Computed values

Crystal; System; Functional; Remark; Permeation barrier (highest point on the lowest-barrier path through the glass, relative to the free gas) [eV]; Diffusion energy barrier ΔE_diff (top of the easiest pathway through the glass, with the lowest-energy site as zero) [eV]; ZPE-corrected minus uncorrected permeation barrier [eV]
amorphous SiO2 of ordinary density, built by bond switching; one He atom, at one cell's bottleneck, in a ring of 9 Si and 9 O atoms, centred 2.1 Å from the nearest atom of the undisturbed glass, closest contact He to O 2.32 Å; r²SCAN+rVV10; "this method missed its lab check on average over such films; the glass is a bond-switching model"; 0.26; 0.31; 0.04